Calculated properties

missing O atom with N added, near the boundary of amorphous Al$_{2}$O$_{3}$ on amorphous InGaZnO$_{4}$, 0.7 Å into the amorphous InGaZnO4 from interface 2
functional: HISS
remark: one site in one model; a metastable level in HSE06; includes a wider rearrangement of the stack; an unsure charge correction; the same calculation in HSE06 missed its lab check
E(+3/+2) − E$_{V}$, with E$_{V}$ of amorphous InGaZnO$_{4}$: 2.08 eV
E(+2/+1) − E$_{V}$, with E$_{V}$ of amorphous InGaZnO$_{4}$: 1.42 eV

interstitial H near the interface of amorphous SiO2 on amorphous InGaZnO4, 0.9 Å into the amorphous InGaZnO4 from interface 1, bonded to 1 O at charge +1, bonded to 2 Ga at charge -1
functional: TASK
remark: one site in one model; one charge is only metastable; the same calculation in HSE06 missed its lab check
E(+1/0) − E$_{V}$, with E$_{V}$ of amorphous InGaZnO$_{4}$: 4.79 eV